Q: What does PBEsol on HSE06 geometries give for V_{Ga}-F_{N} in wurtzite gallium mononitride (charge +1, spin 1, about Cs symmetry, nucleus: Ga with 4 N at 1.88 to 1.99 Å, 3.29 Å from the atom with the most spin, mean of 2 alike) (remark: the ground state is unsure)?
A: The nuclear quadrupole coupling constant (NQCC) of gallium-69 is -19.2 MHz and the Voronoi atomic spin population ρ is 0.001 electrons.